Calculated properties

At the rVV10 level, a sheet of CdNiCl4 in C2/m (2 layers) shows an IP of 7.17 eV. At the r2SCAN+D4 level, the (11-20) surface of wurtzite BeO in P63mc (10.8 Å film) shows an IP of 7.71 eV. At the r²SCAN level, the CuPt-ordered InGaP2 (11-20) surface in R3m (6.0 Å film) shows an IP of 5.53 eV. According to PBE+D3(BJ), a sheet of 1T-HfSe2 in P-3m1 (1 layer) has an IP of 5.47 eV. At the r²SCAN level, the (100) surface of GaAlTeO6 in P-421m (6.9 Å film) shows an IP of 8.08 eV. At the DFT-LDA level, a (110) slab of MgSiN2 (about 10 Å thick (on the ordered crystal's own axes), with Ge for the outermost Mg) shows an IP of 5.67 eV. At the revPBE level, the (11-20) surface of Ge3Si in P3m1 (10.0 Å film, hydrogen-capped) shows an IP of 4.48 eV. At the r²SCAN level, the In4GaP2As3 (100) surface in Imm2 (6.4 Å film) shows an IP of 5.20 eV. At the GGA-PBE level, the (110) surface of ScTaO4 in I41md (9.5 Å film) shows an IP of 7.71 eV. According to RPBE, the Sn2GeSi (11-20) surface in R3m (4.3 Å film, hydrogen-capped) has an IP of 4.86 eV. At the HSE06@PBE level, the (11-20) surface of Cd2SeTe in P3m1 (13.3 Å film) shows an IP of 5.83 eV. At the WC level, the In2NAs (11-20) surface in R3m (3.9 Å film) shows an IP of 5.13 eV.